According to r²SCAN, Zr4Co3NiSi4 in Pm has a density of states within about 0.4 eV of the Fermi level of 0.652 states/eV per atom and an energy of mixing from ZrCoSi and ZrNiSi in the Pnma structure of 6.013 meV/atom.

At the r²SCAN level, the tetragonal Al1 C1 Nb1(110) surface in P4/nmm, no. 129 (8.9 Å slab) shows a mean distance to the nearest neighbour of 2.070 Å, a distance between the film's outermost nuclei of 6.908 Å and a shortest distance between two atoms of 2.010 Å.

According to r²SCAN+SOC, the (100) surface of BaInP in Pnma (15.2 Å film) has a work function of 3.5 eV.

According to r²SCAN, the cubic Sr1 Tl3(111) surface in Pm-3m, no. 221 (14.1 Å slab) has a mean distance to the nearest neighbour of 3.424 Å, a distance between the film's outermost nuclei of 11.50 Å and a shortest distance between two atoms of 3.330 Å.

According to r²SCAN+rVV10, a freestanding sheet of trigonal O8 P2 W1 in P-3m1, no. 164 (layer count 2) has a mean distance to the nearest neighbour of 1.555 Å, a height between the outermost atoms of 12.12 Å and a mean spacing of the layers of 5.698 Å.

At the HSE12s level, a (0001)-oriented film of Rh3 Ta1 (approximately 11 Å thick, with Co on the outermost Rh sites) shows a work function of 4.5 eV.

At the HSE level, the rhombohedral B1 Mg1(11-20) surface in R-3m, no. 166 (9.4 Å slab) (remark: doubtful) shows a density of states within about 0.2 eV of the Fermi level of 0.285 states/eV per atom.

According to GGA-PBEsol, a Sb_S center in rhombohedral Ba3 Cr2 S6 in R-3c, no. 167 (1 out of 24) (remark: not the ground state) has a net spin moment of the cell of 23 μB and a largest spin moment on one atom of 2.788 μB.

According to HSE, the (110) surface of Rb2Co2NiS4 in Fmmm (9.8 Å film) has an electron affinity of 2.6 eV.

At the HSE level, a C_i (q = 0) center in hexagonal Hf2 In1 N1 in P63/mmc, no. 194 (calculated in a cell of 32 atoms) shows a density of states within about 0.4 eV of the Fermi level of 0.273 states/eV per atom.

According to HSE, the tetragonal B1 Fe1 Sr1(100) surface in P4/nmm, no. 129 (3.7 Å slab) (remark: doubtful: it includes the strain energy of another functional's geometry) has a surface energy of 1.2 J/m2.

At the GGA-PBEsol level, hexagonal Ba1 Ni2 O6 Sr1 in P-6m2, no. 187 (remark: doubtful) shows a mean electronic relative permittivity of 6.593 and a long-wavelength refractive index (mean over directions) of 2.568.

At the r²SCAN level, the orthorhombic Co5 Fe2 Si1(100) surface in Pbam, no. 55 (7.2 Å slab) shows a surface energy of 2.4 J/m2.

According to r²SCAN, a neutral Cr vacancy in CrSi2 in Fddd (36-atom cell, Si-rich) has a defect formation energy of 2.2 eV.

At the HSEsol+SOC level, TaWGeSi3 in P4mm shows a density of states within about 0.4 eV of the Fermi level of 0.190 states/eV per atom.

According to HSE, a Ga_Ni center in hexagonal barium nickelate in P63mc, no. 186 (1 out of 6) has a calculated widest gap near the Fermi level of 3.124 eV and a calculated gap between filled and empty levels of 0.000 eV.